DFT results

HfZrO4 in Pc, Ga on Hf's site next to W on Hf's site, polar orthorhombic phase, Hf and Zr in alternate (001) planes, charge -2, spin 3/2, about C1 symmetry, nucleus: W with 6 O at 2.05 to 2.20 Å, part of the defect and with the most spin; hybrid DFT (HSE06) (remark: transition-metal guests' couplings missed their lab check; the orbital term is left out, and may be large; the isotropic part lacks core polarization; in a test radical the isotropic part was over 25% off the all-electron value); axial ¹⁸³W hyperfine coupling b (A∥ = a + 2b) -2.91 MHz
monoclinic hafnium dioxide, Sr_Hf-W_Hf associate, charge -2, spin 1, about C1 symmetry, nucleus: W with 7 O at 1.95 to 2.24 Å, part of the defect and with the most spin; r²SCAN on HSE06 geometries (remark: transition-metal guests' couplings missed their lab check; the orbital term is left out, and may be large; the isotropic part lacks core polarization; in a test radical the isotropic part was over 25% off the all-electron value); axial ¹⁸³W hyperfine coupling b (A∥ = a + 2b) 8.76 MHz
IGZO in P2/m, Li_Zn-W_In associate, Ga and Zn ordered in rows, charge +1, spin 1/2, on the In site with 6 O at a mean 2.19 Å, about C1 symmetry, nucleus: W with 6 O at 1.85 to 2.08 Å, part of the defect and with the most spin; hybrid DFT (HSE06) (remark: transition-metal guests' couplings missed their lab check; sensitive to the k-mesh; the orbital term is left out, and may be large; the isotropic part lacks core polarization; in a test radical the isotropic part was over 25% off the all-electron value); axial ¹⁸³W hyperfine coupling b (A∥ = a + 2b) -33.7 MHz